[PBEsol+DMFT] V6CoRh (space group Pm-3): largest lasting magnetic moment of any d shell in the paramagnetic regime = 0.176 Bohr magnetons, largest instantaneous d-shell magnetic moment = 1.880 Bohr magnetons, quasiparticle mass enhancement = 1.308
[PBEsol+DMFT] Hf4CrN5 (space group R-3m), neutral Cr vacancy, 40-atom cell: largest lasting magnetic moment of any d shell in the paramagnetic regime = 2.315 Bohr magnetons, largest instantaneous d-shell magnetic moment = 2.687 Bohr magnetons